formula; symmetry; system; theory; E_opt (lowest bright exciton, band gap from HSE06) [eV]
BiAgCs2I6; P-3m1, no. 164; gap: HSE06; the Bethe-Salpeter equation (on r2SCAN's bands, from HSE06's gap); 2.40
SrSiTeO6; P-31c; gap: HSE06; the Bethe-Salpeter equation (on r2SCAN's bands, from HSE06's gap); 4.76